{"formula": "dihafnium silicide", "sg": "I4/mcm, no. 140", "experiment": "formation enthalpy = -190 kJ/mol (298 K)", "xc": "PBEsol", "energy of formation [eV per atom]": -0.80}
{"formula": "W2P", "sg": "I4/mcm", "xc": "PBEsol", "energy of formation [eV per atom]": -0.13}
{"formula": "VFe₃O₆", "sg": "R3, no. 146", "xc": "PBEsol", "remark": "not the ground state", "energy of formation [eV per atom]": -1.53}
{"formula": "Hg₅S₂Te₃", "sg": "Imm2, no. 44", "xc": "r2SCAN", "energy of formation [eV per atom]": -0.19}